Simulation summary

Formula & Symmetry & Case & Functional & Remark & Result \\
\hline
BiSb$_{3}$Te$_{6}$ & R3m & under uniaxial strain of -3.6% in the [1$\bar{1}$00] direction, other dimensions fixed & PBE+D3(BJ) & - & mean nearest-neighbour distance 3.003 angstrom; shortest Sb nearest-neighbour distance 2.962 angstrom; longest Sb–neighbour distance in the first coordination sphere 3.136 angstrom \\
Al$_{6}$TaTi & Cmmm & (001) plane strained biaxially by -3%, remaining dimensions unchanged & DFT-PBEsol & - & mean nearest-neighbour distance 2.620 angstrom; shortest Ti nearest-neighbour distance 2.620 angstrom; longest Ti–neighbour distance in the first coordination sphere 2.796 angstrom \\
GaIn$_{4}$Sb$_{5}$ & Imm2 & applied [010]–[100] shear of +3.6% & DFT-PBEsol & - & mean nearest-neighbour distance 2.754 angstrom; shortest Ga nearest-neighbour distance 2.656 angstrom; longest Ga–neighbour distance in the first coordination sphere 2.703 angstrom \\
WNbCN & P3m1 & (0001) plane strained biaxially by +2.4%, remaining dimensions unchanged & DFT-PBE & - & mean nearest-neighbour distance 2.222 angstrom; shortest N nearest-neighbour distance 2.186 angstrom; longest N–neighbour distance in the first coordination sphere 2.371 angstrom \\
cubic perovskite calcium hafnium oxide & - & - & DFT-PBE & doubtful & mean nearest-neighbour distance 2.220 angstrom; cell length a 4.101 angstrom; ⟨d⟩ from the Hf site to its 6 NNs 2.051 angstrom \\
LaTaN2F2 & Cmc21 & +1.12% shear strain between [001] and [010] & DFT-PBE & - & mean nearest-neighbour distance 2.094 angstrom; shortest La nearest-neighbour distance 2.509 angstrom; longest La–neighbour distance in the first coordination sphere 2.696 angstrom \\
Ni$_{2}$PtPd & Pmm2 & at the lattice parameters of FePtNi$_{2}$ & DFT-PBEsol & - & mean nearest-neighbour distance 2.522 angstrom; ⟨d⟩ from the Pd site to its 12 NNs 2.579 angstrom \\
Al$_{2}$AsSb & F$\bar{4}$3m & (001) plane strained biaxially by -1.5%, remaining dimensions unchanged & DFT-PBEsol & - & mean nearest-neighbour distance 2.505 angstrom; shortest Al nearest-neighbour distance 2.470 angstrom; longest Al–neighbour distance in the first coordination sphere 2.613 angstrom \\
ideal β-cristobalite germanium oxide & Fd$\bar{3}$m & - & DFT-PBEsol & doubtful & mean nearest-neighbour distance 1.721 angstrom; cell length a 7.949 angstrom; ⟨d⟩ from the Ge site to its 4 NNs 1.721 angstrom \\
CSi$_{2}$ & P$\bar{3}$m1 & under uniaxial strain of +1.5% in the [11$\bar{2}$0] direction, other dimensions fixed & DFT-PBEsol & - & mean nearest-neighbour distance 1.915 angstrom; shortest C nearest-neighbour distance 1.899 angstrom; longest C–neighbour distance in the first coordination sphere 1.957 angstrom \\
NiAgCo & P3m1 & under uniaxial strain of -2.25% in the [0001] direction, other dimensions fixed & DFT-PBEsol & doubtful & mean nearest-neighbour distance 2.451 angstrom; shortest Ag nearest-neighbour distance 2.625 angstrom; longest Ag–neighbour distance in the first coordination sphere 2.690 angstrom \\
WPtCu$_{2}$O$_{6}$ & R$\bar{3}$ & - & DFT-PBEsol & doubtful & mean nearest-neighbour distance 1.933 angstrom; lattice parameter c 13.66 angstrom \\